DFT results

[DFT (r2SCAN)] Ce2P3N7 (space group C2/c): volume magnetization μ0M = 0.16 T
[DFT (r2SCAN)] actinium manganese osmium germanide (AcMnOsGe2) (space group I-4m2, tetragonal): volume magnetization μ0M = 0.32 T, spin polarization at the Fermi level = 46 %